DFT results

* 8-formula-unit SrTiO3 perovskite supercell with 3 Nd substituted for Sr and 3 Al for Ti, one quasi-random cell, stress-free, space group P1, pseudocubic axes a ≤ b ≤ c, single domain at 0 K and fixed strain: PBEsol (remark: the same calculation in r2SCAN+rVV10 missed its lab check; the cell is polar, so this may be a frozen ferroelectric's response; omits the quantum motion that keeps real SrTiO3 non-polar) effective k value along b over ±1 MV/cm 110, induced polarization ΔP_b at 1 MV/cm (E ∥ b, polarity with the weaker response) 8.53 μC/cm², energy storage density at 1 MV/cm along b, in the stiffer direction 3.70 J/cm³, electric-field-induced polarisation under 1 MV/cm in the more polarisable sense of the b axis 10.70 μC/cm², stored energy density U under an electric field of 1 MV/cm in the more polarizable sense along b 4.63 J/cm³
* shorted capacitor of (0001)-oriented wurtzite-type GaN with (001)-oriented, NbO2-terminated SrNbO3 electrodes, 8 cation planes thick, cubic perovskite SrNbO3 strained to fit the film, single domain: r2SCAN+rVV10 (remark: not checked against measurements; an interface reacted) polarisation perpendicular to the film for its central atomic structure at E = 0, relative to the h-BN-like layered phase 134.2 μC/cm², out-of-plane lattice strain in the center of the film relative to bulk under the same in-plane strain -0.1 %